Computed values

Al2PtPd (space group P4/mmm) / DFT-PBEsol / elastic constant C13: 173.3 GPa / elastic constant C33: 213.8 GPa / elastic constant C44: 89.15 GPa / Poisson's ratio (Hill average): 0.390